Computed values

Compound, Symmetry, System, Theory, Result
SSc2Se2, No. 12, p-type conduction, HSE06 + spin-orbit coupling, "highest power factor over relaxation time (with a coefficient of at least 100 microvolt per K, 900 K) 27 ×10¹⁰ W/(m K² s)"
Cs2GeSe4, No. 12, evaluated at temperature T = 300 K, r2SCAN+rVV10, cubic forces at classical thermal displacements percent of harmonic 23; four phonon percent of heat carrying phonons scattering 11; tunnelling percent of conductivity 18